formula  space group  theory  result
HfZrAuC  R3m, #160  DFT-r2SCAN  mean Bader atomic volume of hafnium 12.8 Å^3; mean Bader atomic volume of zirconium 14.2 Å^3; mean Bader atomic volume of gold 25.8 Å^3; mean Bader atomic volume of carbon 14.1 Å^3
VCrCoIr  Pmmm, #47  DFT-r2SCAN  mean Bader atomic volume of vanadium 9.4 Å^3; mean Bader atomic volume of chromium 10.2 Å^3; mean Bader atomic volume of cobalt 12.5 Å^3; mean Bader atomic volume of iridium 19.5 Å^3
ZnInGa5  P4/mmm  DFT-r2SCAN  mean Bader atomic volume of zinc 14.9 Å^3; mean Bader atomic volume of indium 25.5 Å^3; mean Bader atomic volume of gallium 19.0 Å^3
KZnCrCl6  P-31c  r²SCAN+U+rVV10  mean Bader atomic volume of potassium 21.7 Å^3; mean Bader atomic volume of zinc 10.2 Å^3; mean Bader atomic volume of chromium 9.1 Å^3; mean Bader atomic volume of chlorine 30.1 Å^3
Sm3FeAlS7  P63, #173  DFT-r2SCAN  mean Bader atomic volume of samarium 17.6 Å^3; mean Bader atomic volume of iron 10.7 Å^3; mean Bader atomic volume of aluminum 4.9 Å^3; mean Bader atomic volume of sulfur 26.8 Å^3
Cr2SnV3(PO4)6  P1, #1  r²SCAN+U  mean Bader atomic volume of chromium 10.5 Å^3; mean Bader atomic volume of tin 9.5 Å^3; mean Bader atomic volume of vanadium 7.9 Å^3; mean Bader atomic volume of phosphorus 2.8 Å^3; mean Bader atomic volume of oxygen 15.1 Å^3
MgZrCoRh  P4mm  DFT-r2SCAN  mean Bader atomic volume of magnesium 5.6 Å^3; mean Bader atomic volume of zirconium 13.3 Å^3; mean Bader atomic volume of cobalt 20.5 Å^3; mean Bader atomic volume of rhodium 23.9 Å^3
U2N2S  P-3m1, #164  DFT-r2SCAN  mean Bader atomic volume of uranium 17.9 Å^3; mean Bader atomic volume of nitrogen 12.8 Å^3; mean Bader atomic volume of sulfur 23.5 Å^3
HfZr5Zn6  Cmmm, #65  DFT-r2SCAN  mean Bader atomic volume of hafnium 17.1 Å^3; mean Bader atomic volume of zirconium 16.8 Å^3; mean Bader atomic volume of zinc 19.6 Å^3
BaPt2In2  P4/nmm  DFT-r2SCAN  mean Bader atomic volume of barium 26.0 Å^3; mean Bader atomic volume of platinum 28.1 Å^3; mean Bader atomic volume of indium 20.3 Å^3
C19H20INO3  P1, #1  r²SCAN+rVV10  mean Bader atomic volume of carbon 10.0 Å^3; mean Bader atomic volume of hydrogen 5.7 Å^3; mean Bader atomic volume of oxygen 16.8 Å^3; mean Bader atomic volume of nitrogen 10.8 Å^3; mean Bader atomic volume of iodine 56.4 Å^3
Ta5W4Au  P4/mmm  DFT-r2SCAN  mean Bader atomic volume of tantalum 14.7 Å^3; mean Bader atomic volume of tungsten 18.9 Å^3; mean Bader atomic volume of gold 21.2 Å^3
BaAgAlSn2  I-4m2, #119  DFT-r2SCAN  mean Bader atomic volume of barium 28.4 Å^3; mean Bader atomic volume of silver 24.4 Å^3; mean Bader atomic volume of aluminum 17.2 Å^3; mean Bader atomic volume of tin 32.8 Å^3
C15H10N4O2  P-1, #2  r²SCAN+rVV10  mean Bader atomic volume of carbon 9.6 Å^3; mean Bader atomic volume of hydrogen 6.2 Å^3; mean Bader atomic volume of oxygen 19.0 Å^3; mean Bader atomic volume of nitrogen 12.6 Å^3
GdRh3B2  P6/mmm, #191  DFT-r2SCAN  mean Bader atomic volume of gadolinium 15.9 Å^3; mean Bader atomic volume of rhodium 15.8 Å^3; mean Bader atomic volume of boron 7.8 Å^3
Cs2BeSnSe4  Fddd, #70  r²SCAN+rVV10  mean Bader atomic volume of cesium 39.9 Å^3; mean Bader atomic volume of beryllium 2.5 Å^3; mean Bader atomic volume of tin 20.1 Å^3; mean Bader atomic volume of selenium 40.9 Å^3